Li3NbO4 (space group P2/c) | r2SCAN (remark: the crystal is unstable) | reduction limit V_red (vs. Li) 1.02 V | electrochemical window width versus lithium 2.48 V
Li2NiO3 (space group C2/m), metal: Li | r2SCAN+U | reduction limit V_red (vs. Li) 2.52 V | Q_red (first step, Li uptake) 445 mAh/g | upper limit of the electrochemical stability window vs. Li 3.55 V | first-step Li extraction capacity 333 mAh/g